Calculations on a Zn atom (neighbours O at 1.95, 2.02 and 2.02 Å; H at 1.60 Å; nearest metal Zn at 2.77 Å; 1.6 Å from the defect) at an O vacancy holding one H (charge +1; as H on metal; the missing O was bonded to 1 In and 2 Zn; nearest metals Zn at 1.8 Å, Zn at 1.9 Å, In at 2.4 Å, In at 3.4 Å and Zn at 3.5 Å) in non-crystalline In-Zn oxide of metal composition In:Zn = 1:1 with r²SCAN (remark: such values missed their lab check; a learned potential made the glass) yield a C_Q (e²qQ/h) of ⁶⁷Zn of -16.9 MHz and an electric field gradient asymmetry parameter of 0.16.